Calculated properties

Within HSE06 on r²SCAN geometries, a Ga atom (neighbours O at 1.82, 1.83 and 1.84 Å; nearest metal Ga at 2.80 Å; 1.68 Å from the defect) at an O vacancy holding one H (charge 0; as H on metal; the missing O was bonded to 2 Ga and 1 Zn; nearest metals Ga at 1.7 Å, Ga at 1.8 Å, Zn at 2.4 Å, Ga at 2.9 Å and Ga at 3.1 Å) in a-Ga-Zn-O (cation ratio Ga:Zn = 5:1) (remark: not checked against measurements; a learned potential made the glass; this method's Ga and In couplings were 30 to 70% too small in two measured radicals; the isotropic part lacks core polarization; this form is never the stable one in HSE06) is found to have an A$_{iso}$(⁶⁹Ga) of 531 MHz, a smallest-magnitude principal value of the ⁶⁹Ga hyperfine tensor of 475 MHz, an intermediate-magnitude principal value of the ⁶⁹Ga hyperfine tensor of 480 MHz and a ⁶⁹Ga hyperfine coupling A$_{zz}$ (largest-magnitude principal value) of 637 MHz. the aqueous cleavage of the Si-N bond of SiF3-N(SiH3)2 (a cluster model of silicon nitride) by water (helped by HF) (3 further explicit waters, etchant at 1 mol/L, associative path) was studied in ωB97M-V/SMD//B3LYP-D4 (remark: this method missed its lab check), where its electronic energy change from the separated reactants to the fourth transition state (transfer of hydrogen) equals -97.5 kJ/mol, its E(adduct INT4) − E(separated reactants) equals -102.1 kJ/mol, its electronic energy of the fifth transition state relative to the separated reactants (Si-F breaks and 2 H transfers) equals -35.7 kJ/mol, its electronic energy change from the separated reactants to the fifth intermediate (an adduct) equals -51.7 kJ/mol, its electronic energy of the sixth transition state relative to the separated reactants (Si-N breaks) equals -44.1 kJ/mol and its ΔE$_{elec}$ of the product complex vs. separated reactants equals -77.3 kJ/mol. the gas-phase reaction ZnCl2 + H2S → ZnCl(SH) + HCl was studied in r²SCAN-D4//PBE0-D3(BJ) (remark: not checked against measurements), where its ΔH_298K for the reaction equals 28.8 kJ/mol. the gas-phase reaction CrO2Cl2 + NH3 → CrO2Cl(NH2) + HCl was studied in ωB97M(2)//PBE0-D3(BJ) (remark: not checked against measurements), where its ΔH_298K for the reaction equals 33.8 kJ/mol. Within PBE0-D3(BJ), gaseous GeMe3(NEtMe) is found to have a shortest Ge-C distance, centre to ligand of 1.945 Å, a longest Ge-C bond length, centre to ligand of 1.957 Å, a Ge-N internuclear separation (center-ligand) of 1.849 Å, a q(Ge) of the central atom, IAO of 1.10 e and a Bader partial charge on the Ge centre of 1.76 e. paired Al_Hf and V_O at the 180° DW on (010) in o-Hf$_{0.5}$Zr$_{0.5}$O$_2$ (Pca2_1) (with the tetragonal pattern reversed and the polar layers in register, which is locally Pbca, cations ordered in planes that alternate along c, charge +1, defect at (0, 0, 0) and (0.25, -0.25, -0.25) of the non-polar parent's cell, 3-fold O site, one defect per 53 Å² of wall, wall moving with oxygen crossing the cation plane) was studied in HSE06 on r²SCAN+rVV10 geometries (remark: not checked against measurements; a well on the path isn't counted; uncorrected for its images' field, which can attract the wall), where its overall activation energy for the domain wall to cross the defect, easier direction equals 1.051 eV and its overall energy barrier for the domain wall to pass the defect, harder direction equals 1.760 eV. Within r²SCAN, hydrogen interstitial defect in a-Ga-Zn-O, Ga/Zn = 1/5 (remark: a learned potential made the glass; not checked against measurements; the RPA puts such levels lower in energy) is found to have a s.d. across samples of the charge transition level (CTL) for +1/-1 (each charge at its own lowest-energy site, hydride-only data for charge -1) of 0.15 eV. ScRh3C (space group Pm-3m) (r2SCAN structure) was studied in HSE06 (remark: its Fermi surface is small, so slight doping could change this greatly), where its ρλ at constant λ equals 251 ×10⁻¹⁶ Ω m². a vacuum-separated HfO$_2$ (112) slab containing 7 cation planes and constructed from the tetragonal structure (space group P42/nmc) (indexed on a 3.6 × 3.6 × 5.2 Å cell, bare) was studied in r²SCAN+rVV10 (remark: this method missed its lab check; the film left that phase as it relaxed, and what it became depends on the search), where its relaxation of the metal-layer spacing d_1,2 compared with the bulk crystal (first layer on the side with the higher vacuum energy level) equals -18.4 %, its relaxation of the metal-layer spacing d_2,3 compared with the bulk crystal (first layer on the side with the higher vacuum energy level) equals 14.9 %, its relaxation of the metal-layer spacing d_3,4 compared with the bulk crystal (first layer on the side with the higher vacuum energy level) equals 0.4 %, its relaxation of the metal-layer spacing d_4,5 compared with the bulk crystal (first layer on the side with the higher vacuum energy level) equals -5.3 %, its relaxation of the metal-layer spacing d_5,6 compared with the bulk crystal (first layer on the side with the higher vacuum energy level) equals 16.6 % and its relaxation of the metal-layer spacing d_6,7 compared with the bulk crystal (first layer on the side with the higher vacuum energy level) equals -19.5 %. an M-phase (P21/c) Hf$_{0.5}$Zr$_{0.5}$O$_2$ ($\bar{1}$11) film with 5 layers of metal ions and vacuum on both sides (Hf and Zr in alternate planes, with 3 HCl taken up on each face per 44 Å² cell) was studied in r²SCAN+rVV10 (remark: not checked against measurements; sensitive to the arrangement of H; the k-mesh can miss a band edge), where its mean electron affinity χ of the two faces, referenced to the bulk conduction band minimum equals 4.47 eV. Within ωB97M-V/C-PCM//B3LYP-D4, the Si(NH$_2$)$_3$-N(SiH$_3$)$_2$ + H2O reaction in aqueous solution (H$_2$PO$_4$⁻-assisted Si–N cleavage, silicon nitride cluster model) (3 further explicit waters, etchant at 1 mol/L, associative path) (remark: this method missed its lab check) is found to have a G(TS4) − G(separated reactants) for Si-N cleavage at 25 °C of 38.6 kJ/mol and a relative Gibbs energy of the post-reaction complex (25 °C, separated reactants as zero) of -41.0 kJ/mol. Within ωB97X-D3(BJ), gaseous Ni(PF3) (name: (trifluorophosphine)nickel) is found to have a d(Ni–P) of 1.955 Å.